Task: estimate the BEEF-vdW on rev-vdW-DF2 geometries result for an ordered monolayer of the alkyne C10H18 (R-C≡CH → RCC* + ½ H2, R = octyl) on clean TiN(100) surface (molecules packed at 4.48 per nm², 2 to a cell) (remark: this kind of calculation missed its lab check; such changes were mostly too negative).
Answer: change in work function on coating 0.83 eV

Task: estimate the r²SCAN+rVV10 with HSE06 band edges result for Hf on Ge's site in Ge4Se3S [P-1] (an ordered alloy, on the 2i site with 1 S + 2 Se neighbours at a mean 2.53 Å) (remark: a lower state may be missing; a further charge may be stable).
Answer: highest stable charge 2 e and lowest stable charge 0.00 e

Q: What does scalar-relativistic MP2 give for a pair of neutral Ar and Pb atoms in vacuum (lowest potential curve found, separated-atom asymptote set to zero) (remark: not checked against measurements; lacks spin-orbit coupling, which matters here)?
A: The interaction energy (1 Å apart) is 182.6 eV, the interaction energy (1.1 Å apart) is 123.6 eV, the interaction energy (1.2 Å apart) is 84.87 eV, the interaction energy (1.3 Å apart) is 58.72 eV, the interaction energy (1.4 Å apart) is 40.76 eV and the interaction energy (1.5 Å apart) is 28.32 eV.

Q: What does GGA-PBEsol give for the Si-terminated fluorite CoSi2(111) / C11b WSi2(110) junction (listed from the bottom up, matched at 4:3 surface cells, strained by up to 2.3%, close-packed rows parallel) (remark: the same calculation in r2SCAN missed its lab check; an idealized interface)?
A: The work of adhesion (between the lower CoSi2 and the upper WSi2) is 2.72 J/m².

Q: What does ωB97M-V//ωB97X-D3(BJ) give for the gas-phase dissociation Hf(NMe2)2(OEt)⁻ → Hf(NMe2)(OEt) + NMe2⁻ (remark: not checked against measurements)?
A: The dissociation energy at 0 K is 3.36 eV.

Q: What does ωB97M-V//ωB97X-D3(BJ) give for the gas-phase dissociation Si(OH)(OEt)3⁺ → Si(OH)(OEt)2 + OEt⁺ (rearranged) (remark: not checked against measurements)?
A: The dissociation energy at 0 K is 2.21 eV.

Q: What does r²SCAN-D4/SMD//B3LYP-D4 give for the rupture of the Si–N linkage upon OH⁻ attack on Si(NH₂)₂F–NHSiH₃ (a molecular model of silicon nitride) in aqueous media (explicit solvation by 3 further H2O, 1 mol dm⁻³ etchant, by an associative mechanism) (remark: this method missed its lab check)?
A: The Gibbs energy of the reactant complex relative to the separated reactants (25 °C) is 25.2 kJ/mol, the Gibbs energy of the first transition state relative to the separated reactants (Si-O forms, 25 °C) is 47.8 kJ/mol, the Gibbs energy of the first intermediate relative to the separated reactants (adduct, 25 °C) is -9.0 kJ/mol, the Gibbs energy of the second transition state relative to the separated reactants (H transfer, 25 °C) is 20.3 kJ/mol, the Gibbs energy of the second intermediate relative to the separated reactants (adduct, 25 °C) is 19.6 kJ/mol and the Gibbs energy of the third transition state relative to the separated reactants (Si-N breaks and H transfer, 25 °C) is 20.5 kJ/mol.

Q: What does r²SCAN+rVV10 give for the reaction SiH3CH3(g) → SiH2CH3* + H* (dissociative adsorption) at neighbouring atoms of two dimers in one row (bare Ge and bare Ge) on clean Si(001)-2×1 (2.36 nm² cell) (remark: not checked against measurements; a state with two lone dangling bonds may have a lower, spin-polarized form)?
A: The reaction energy (from the separated reactants to the product) is -1.65 eV.

Q: What does rev-vdW-DF2//r²SCAN+rVV10 give for Cl adsorbed on clean Pt(111), coverage 5.0 nm⁻² (0.80 nm² surface cell) (remark: r2SCAN+rVV10 missed its lab check on level shifts; r2SCAN+rVV10's magnetism here may be an artefact)?
A: The work function is 5.64 eV and the change in work function from the unmodified surface is -0.28 eV.

Task: estimate the rev-vdW-DF2 on r²SCAN+rVV10 geometries result for single Cr atom on freestanding graphene containing a C monovacancy at 6% biaxial tension (remark: not checked against measurements; leaving the opening costs more).
Answer: barrier to pass through the sheet from where it lands 1.09 eV

Task: estimate the GGA-PBEsol result for the band of the scissor of NH2 bonded to Si (2 modes per cell) at the reacting site before the step N-H* + SiMe3Cl → N-SiMe2Cl* + CH4 on β-Si₃N₄(0001) with 6.0 NH₂/nm² and 6.0 NH/nm² (cell area 1.5 nm²) (remark: not checked against measurements).
Answer: infrared intensity (per cell, field normal to the surface) 56 km/mol

Task: estimate the ωB97X-D3(BJ) result for the oxidative-addition pathway from Rh(acac)(CO) + SiH₂Cl₂ to RhH(SiHCl₂)(acac)(CO) in the gas phase (acac: acetylacetonate).
Answer: reaction entropy at 298 K and 1 bar -175.4 J/(mol K) and zero-point contribution to the reaction enthalpy 4.7 kJ/mol

Task: estimate the LDA result for Ti-site-substituted SrTiO₃ in the perovskite structure (1 Hf per 4 f.u.) ((001) film coherently strained to SrVO₃, space group P4, pseudocubic axes with a ≤ b) (remark: not checked against measurements; for one orientation of the dopants; the cell is polar, so this may be a frozen ferroelectric's response; omits the quantum motion that keeps real SrTiO3 non-polar; includes local shifts around the defects).
Answer: ionic polarization from formal charges 12.7 μC/cm²

Task: estimate the GGA-PBEsol result for NbAu₂ [P6/mmm, no. 191] (remark: not checked against measurements; the lattice has imaginary phonons at 295 K in one or more functionals).
Answer: ballistic conductance per area (across the (0001) plane) 0.641 ×10¹⁵ S/m², ballistic conductance per area (across the (10-10) plane) 0.275 ×10¹⁵ S/m², ballistic conductance per area (across the (11-20) plane) 0.281 ×10¹⁵ S/m², ballistic conductance per area (across the (10-11) plane) 0.583 ×10¹⁵ S/m² and ballistic conductance per area (mean over all planes) 0.455 ×10¹⁵ S/m²

Task: estimate the r²SCAN molecular dynamics result for a recoiling Al atom in alumina (Al₂O₃) (corundum, PKA CN = 6 (O), N = 190 atoms, T = 0 K, impulse ~3° off a ligand→PKA vector and 14° off a PKA→ligand vector, polar angle 61° from c, impact parameter b = 0.5 Å for the O atom 1.9 Å ahead, one MD run with E_PKA = 29.7 eV).
Answer: time of the highest potential energy 59.2 fs, distance of the struck atom from its site (at the highest potential energy) 1.76 Å, closest Al-Al approach in the cell 2.10 Å, closest Al-O approach in the cell 1.23 Å and closest O-O approach in the cell 1.31 Å

Task: estimate the PBE0-D3(BJ) on r²SCAN+rVV10 geometries result for the reaction Si-H + HF → Si-F + H2 of one molecule with one Si-H bond in hydrogenated amorphous silicon, with 10% H (modelled as H12Si108) (at one 1.5 Å bond picked for a low product, with the attacked Si bonded to 1 H and 3 Si, and the leaving H to 1 Si) (remark: the same calculation in r2SCAN+rVV10 missed its lab check on reaction energies; a learned potential made the glass; some cells of the glass have a lower form).
Answer: reaction energy (from the free gas and the empty glass, with the by-product removed to the gas, negative if favourable) -0.94 eV